At the DFT-PBEsol level, an orthorhombic TiMn2Ga3(1 0 0) slab in Cmmm (3.8 Å film) (remark: doubtful) shows a density of electronic states g(E) within roughly 0.2 eV on either side of the Fermi level of 0.667 states/eV per atom, a spin polarisation in the vicinity of the Fermi level of 24.13 % and a maximum local spin moment of 2.555 μB.

At the DFT-PBEsol level, a neutral Cu vacancy (VCu) in orthorhombic CuMnSnSe4 in Imma (28-atom cell) shows a density of electronic states g(E) within roughly 0.4 eV on either side of the Fermi level of 0.391 states/eV per atom, a spin polarisation in the vicinity of the Fermi level of -14.06 %, a M_tot per cell of 11.05 μB and a maximum local spin moment of 3.043 μB.

According to DFT-r2SCAN, VIrRh4 in Cmmm has a Debye characteristic temperature from elastic data of 491.5 K.

According to DFT-r2SCAN, a Sn-for-Al substitution (SnAl) (site 2 of 4) in tetragonal Ti7Cu3Al4 in P4mm (12.5% Sn) has a density of electronic states g(E) within roughly 0.4 eV on either side of the Fermi level of 0.914 states/eV per atom.

According to HSEsol, a Co-for-Au substitution (CoAu) in orthorhombic BaLaAuTe3 in Cmcm (1 in 6) has a calculated max. energy gap near E_F of 1.228 eV, a calculated highest occupied to lowest unoccupied eigenvalue gap of 1.228 eV, a M_tot per cell of 2 μB and a maximum local spin moment of 1.965 μB.

At the DFT-r2SCAN level, tetragonal ordered TiIn0.5Ga0.5 in P4/mmm shows a ΔH_f of -0.4 eV per atom.

According to DFT-r2SCAN, tetragonal TlAlPo2 in I4/mcm has a calculated energy gap of 0.6 eV.

At the DFT-PBEsol level, orthorhombic Ni2CuSn in Pmmm shows a ΔH_f of -0.1 eV per atom.

According to r2SCAN+D3(BJ), a tetragonal CaCl2(1 0 1) slab (3.5 Å film) has an ionization potential (IP) of 7.1 eV.

According to r2SCAN+SOC, a hexagonal Ca2AgAuAs2(11-20) slab in P-6m2 (8.8 Å film) (remark: doubtful: it includes the strain energy of another functional's geometry) has a surface energy γ of 0.9 J/m^2.

At the rVV10 level, monoclinic HgTeSe2 in C2/m shows a frequency of the lowest Γ-point optical mode (negative values denote imaginary frequencies) of 18.33 cm⁻¹.

At the HSE06+D3 level, a 2D sheet of trigonal GaAlSeS in P3m1 (4 layers) shows a calculated E_g^dir of 1.867 eV.

At the DFT (LDA) level, hexagonal CuGe in P6_3/mmc shows a density of electronic states g(E) within roughly 0.4 eV on either side of the Fermi level of 0.328 states/eV per atom.

According to HSE03, YScTa2Ir4Sb2P2 in Pm (remark: doubtful: it includes the strain energy of another functional's geometry) has an excess enthalpy over a mechanical mixture of Pm YScTa2Ir4Sb4 and Pm YScTa2Ir4P4 of 40.63 meV/atom.

At the DFT-PBEsol level, the (001) surface of Ta3Al in Cmcm (7.0 Å film) shows a work function Φ of 4.8 eV.

According to DFT-HSE06, a hexagonal YPd2Sb(11-20) slab in P6_3/mmc (11.3 Å film) (remark: doubtful: it includes the strain energy of another functional's geometry) has a surface energy γ of 1.2 J/m^2.